{"formula": "C", "sg": "Fd-3m", "case": "K on C's site, charge +1, 2 unpaired electrons, no free-carrier scattering, 1e20 defects/cm³", "xc": "PBEsol (partly with r2SCAN force constants) + T-matrix and Boltzmann transport", "remark": "the same calculation in r2SCAN missed its lab check on dopants that give free carriers; leaves out scattering by the defect's spin or reorientation; from a small supercell, whose images affect the defect strongly; rough, as it relaxed to another structure than r2SCAN's; that move may be an artifact of one k-point; rough, as its distortion may be an artifact of one k-point", "lattice thermal conductivity at 200 K [W/(m K)]": 899, "lattice thermal conductivity at 400 K [W/(m K)]": 435, "lattice thermal conductivity at 600 K [W/(m K)]": 373}
{"formula": "bare Mo(110)", "case": "surface Mo atom (bonded to 10 Mo, and to B of the adsorbate; level with the adsorbate-free surface's top heavy atom; one of 2 alike) beside reacted BCl3 (split into BCl (on Mo) and 2 × Cl (on Mo)), coverage 0.89 per nm²", "xc": "RPBE ΔSCF on r2SCAN+rVV10 geometries", "remark": "its lab check passed, but had no case like this; other products may be lower", "core-level Mo 3d5/2 binding energy (from the Fermi level, calibrated to one measured line) [eV]": 227.65, "core-level Mo 3d5/2 binding-energy shift (relative to the substrate's own line) [eV]": -0.24}
{"formula": "YAl3N4", "sg": "Cm", "case": "Mn on Y's site, an ordered alloy, in the growth that favours it most, with chemical potentials relative to the elements of -0.36 eV for Mn and -2.89 eV for Y", "xc": "r2SCAN with HSE06 band edges", "remark": "the host itself is unstable; the chemical potentials are unsure; the defect may not keep this charge in a larger cell; not checked against measurements", "formation energy with Fermi level at valence band top (charge +3) [eV]": -3.26}
{"formula": "gas-phase reaction Pt(CH3)3Cp → Pt(CH3)2 + cyclo[CH(CH3)CHCHCHCH]", "xc": "r2SCAN-D4//PBE0-D3(BJ)", "remark": "not checked against measurements", "reaction enthalpy at 298 K [kJ/mol]": 149.6}
{"formula": "TiF4 + Zn(C2H5)2 → Ti(C2H5)F3 + Zn(C2H5)F (gas-phase ligand exchange)", "xc": "CCSD(T)//ωB97X-D3(BJ)", "remark": "not checked against measurements", "reaction enthalpy at 298 K [kJ/mol]": 62.7}
{"formula": "gaseous CH2C≡CH", "case": "name: propargyl radical", "xc": "binary-encounter-Bethe (BEB) theory on Hartree-Fock orbitals with an ωB97M-V threshold", "peak total electron-impact ionization cross section [Å²]": 6.65}
{"formula": "gas-phase reaction SnHEt3 → SnHEt2 + Et", "xc": "a collision-limit estimate on CCSD(T)//PBE0-D3(BJ)", "remark": "not checked against measurements", "log10 of an upper bound on the high-pressure rate constant in s⁻¹ (200 °C)": -10.2, "log10 of an upper bound on the high-pressure rate constant in s⁻¹ (300 °C)": -4.9, "log10 of an upper bound on the high-pressure rate constant in s⁻¹ (400 °C)": -1.2}
{"formula": "clean W(110)", "case": "reaction MoCp2H2 → MoH(C5H5)2* + H* (MoCp2H2 = bis(cyclopentadienyl)dihydridomolybdenum) at a full inhibitor layer of aniline (bound by aniline → C6H6N* + ½ H2; 2.0 per nm²), surface cell area 1.48 nm²", "xc": "r2SCAN+rVV10", "remark": "not checked against measurements; a spectator ligand has slipped on or left its metal; from a constrained structure, not a true saddle", "transition-state energy (relative to the separated reactants) [eV]": -0.12, "activation barrier (from the adsorbed state) [eV]": 1.22, "shift of the transition-state energy by the inhibitor (inhibited less uninhibited surface, each at its best site) [eV]": 4.94}
{"formula": "a-InGaZnO4 (cooled at 3 K/ps) with interstitial O", "case": "at a site where it rests at charge 0 as a peroxide ion, with O bonded to Zn at 2.08 Å, Ga at 2.20 Å, Zn at 2.21 Å, and O bonded to Ga at 1.93 Å, In at 2.20 Å", "xc": "HISS", "remark": "a learned potential made the glass; not checked against measurements, and a related check on crystals missed; a single hole may be bound too weakly; one site in one model", "transition level below conduction band (0/-1) [eV]": 1.09, "transition level below conduction band (-1/-2) [eV]": 1.04, "transition level above valence band (0/-1) [eV]": 2.31, "transition level above valence band (-1/-2) [eV]": 2.36}
{"formula": "adsorption structure of B2H6 on unterminated cubic TaN(100), distorted", "case": "coverage 0.65 per nm², reacted: 1 of its B on 1 N and 1 Ta, 2 of its H on 1 Ta, 1 of its B on 1 Ta, rearranged, and in the adsorbate 1 B-H bond opened", "xc": "vdW-DF2", "remark": "the same calculation in r2SCAN+rVV10 missed its lab check; the thin slab distorts; the surface is metastable, as it has a lower form; other products may be lower", "reactive adsorption energy from the gas (negative if exothermic) [eV]": -1.38}
{"formula": "Si", "case": "Zn on a lattice site neighboring a Fe interstitial defect (Zn_{Si}–Fe_{i}), charge -1, spin 3/2, about C3v symmetry, nucleus: Si with 3 Si at 2.34 to 2.37 Å, 1 Zn at 2.42 Å and 1 Fe at 2.65 Å, 2.65 Å from the atom with the most spin, mean of 3 alike", "xc": "HSE06", "remark": "the isotropic part lacks core polarization", "isotropic ²⁹Si hyperfine coupling a [MHz]": -11.5, "axial ²⁹Si hyperfine coupling b (A∥ = a + 2b) [MHz]": -1.30}
{"formula": "Mg2Ga5", "sg": "I4/mmm", "case": "r2SCAN structure", "xc": "r2SCAN", "product ρλ of resistivity and mean free path (constant mean free path, along a) [×10⁻¹⁶ Ω m²]": 16.6, "product ρλ of resistivity and mean free path (constant mean free path, along c) [×10⁻¹⁶ Ω m²]": 29.9, "product ρλ of resistivity and mean free path (constant mean free path, from the conductivity's mean over directions) [×10⁻¹⁶ Ω m²]": 19.5}
{"formula": "gaseous Ti(MeCp)F3", "case": "name: trifluoro(methylcyclopentadienyl)titanium", "xc": "ωB97X-D3(BJ)", "largest F-Ti-MeCp angle [degrees]": 115}
{"formula": "gaseous OsOCl", "case": "name: chlorooxoosmium", "xc": "B2GP-PLYP-D3(BJ)//ωB97X-D3(BJ)", "remark": "not checked against measurements; a ground state's spin is unsure", "adiabatic ionization energy [eV]": 9.39}
{"formula": "monoclinic As2Se3", "sg": "P2_1/c, No. 14", "case": "substitutional Br on the Se site (BrSe), 4e site, 2-fold As coordination, ⟨d⟩ = 2.43 Å", "xc": "r2SCAN+rVV10 with HSE06 band edges", "remark": "this method missed its lab check on levels", "zero phonon line (hole capture at charge 0) [eV]": 1.01, "relaxation energy (hole capture at charge 0) [eV]": 0.38, "mean phonon energy (hole capture at charge 0) [meV]": 11, "lower bound on the Huang Rhys factor (hole capture at charge 0)": 35.4, "classical barrier to nonradiative capture (hole capture at charge 0) [eV]": 0.25, "emission width at 300 K (hole capture at charge 0) [eV]": 0.33}
{"formula": "Os2Al3-type Ru2Al3(110) with one adsorbed O atom per cell", "case": "155 Å² surface cell", "xc": "r2SCAN", "remark": "not checked against measurements", "fraction of reflected electrons that keep their in-plane wavevector": 0.72, "fraction of electrons reflected into another band": 0.44}
{"formula": "single Au atom on freestanding 1H-MoSe2 monolayer with an Se divacancy formed by removing the top and bottom Se atoms of one column", "case": "TS for passing through the sheet", "xc": "r2SCAN+rVV10", "distance from the sheet's mid-plane [Å]": 0.00, "Bader charge of Au [e]": -0.71, "Hirshfeld moment of Au [μB]": 0.02, "net spin moment [μB]": 1, "shortest Au-Mo distance [Å]": 2.38, "deformation energy of the sheet [eV]": 3.70}
{"formula": "hydroxylated α-Al2O3(0001), with 15.3 bridging OH per nm²", "case": "reaction O-H* + O-MoF5* → (O)2MoF4* + HF (later ligand exchange; following O-H* + MoF6 → O-MoF5* + HF; the grafted Mo is bonded to one O of the surface), 1.37 nm² cell", "xc": "transition-state theory on ωB97M-V//r2SCAN+rVV10", "remark": "r2SCAN+rVV10 missed its lab check on barriers; a higher saddle may lie on the way; a lower path may exist", "log10 of the rate constant of crossing the barrier in s⁻¹ (100 °C)": -8.3, "log10 of the rate constant of crossing the barrier in s⁻¹ (200 °C)": -4.1, "log10 of the rate constant of crossing the barrier in s⁻¹ (300 °C)": -1.4, "log10 of the rate constant of crossing the barrier in s⁻¹ (400 °C)": 0.6}
{"formula": "Li + Br system (two neutral atoms in free space)", "case": "for the lowest-energy unrestricted determinant found", "xc": "scalar-relativistic r2SCAN", "net number of unpaired spins (0.1 Å apart)": 2, "net number of unpaired spins (0.2 Å apart)": 0.00, "net number of unpaired spins (0.25 Å apart)": 0.00, "net number of unpaired spins (0.3 Å apart)": 0.00, "net number of unpaired spins (0.35 Å apart)": 0.00, "net number of unpaired spins (0.4 Å apart)": 0.00}
{"formula": "gas-phase dissociative electron attachment e⁻ + Ir(hfac) → Ir⁻ + hfac", "case": "hfac: hexafluoroacetylacetonato", "xc": "r2SCAN-D4//ωB97X-D3(BJ)", "remark": "not checked against measurements", "thermochemical threshold energy at 0 K [eV]": 2.15}
{"formula": "fcc Rh(111) / one sheet of 2H-MoS2 / fcc Rh(111) junction", "case": "listed from the bottom up, matched at 4:3:4 surface cells, strained by up to 1.3%, each crystal's close-packed rows turned from the last one's by 30° then 30°, the two leads twinned, taking the sheet's zigzag rows", "xc": "vdW-DF-cx", "remark": "the same calculation in r2SCAN missed its lab check; an idealized interface", "work of adhesion (between the 2H-MoS2 and the upper Rh) [J/m²]": 1.72}
{"formula": "gaseous tris(dimethylamido)bismuth (Bi(NMe2)3)", "case": "Bi atom (bonded to 3 N), isolated-molecule calculation", "xc": "r2SCAN ΔSCF on r2SCAN+rVV10 geometries", "remark": "its lab check passed, but lacked some of these elements", "core-level Bi 4f7/2 binding-energy shift (relative to Bi bonded to 3 C in gaseous BiMe3) [eV]": 0.36, "initial-state part of the Bi 4f7/2 shift (relative to Bi bonded to 3 C in gaseous BiMe3) [eV]": 0.62, "final-state (screening) part of the Bi 4f7/2 shift (relative to Bi bonded to 3 C in gaseous BiMe3) [eV]": -0.26}
{"formula": "a-GaZnO (Ga:Zn = 1:1)", "case": "Zn atom (bonded to 4 O; 3.66 Å from the defect) at an O vacancy (charge +2; the missing O was bonded to 2 Ga and 1 Zn; nearest metals Zn at 2.7 Å, Ga at 2.7 Å, Ga at 3.1 Å, Zn at 3.7 Å and Ga at 3.8 Å)", "xc": "r2SCAN", "remark": "such values missed their lab check; a learned potential made the glass", "quadrupole coupling C_Q of ⁶⁷Zn [MHz]": -12.4, "field-gradient asymmetry η": 0.82}
{"formula": "otherwise clean Si(001)-2×1, with one Sb atom just under the site", "case": "reaction H* + H* → H2(g) (recombinative desorption) at neighbouring atoms of two dimers in one row (Si-H and Si-H), 2.36 nm² cell", "xc": "rev-vdW-DF2//r2SCAN+rVV10", "remark": "not checked against measurements", "reaction energy (to the separated products) [eV]": 1.73, "reaction energy (to the adsorbed products, before desorption) [eV]": 1.66, "desorption energy of the gaseous product [eV]": 0.07}